DFT results

Calculations on InPd2Ti (space group P6_3/mmc, no. 194) with r2SCAN+SOC (remark: doubtful: it includes the strain energy of another functional's geometry) yield a ΔH_f of -0.56 eV/atom.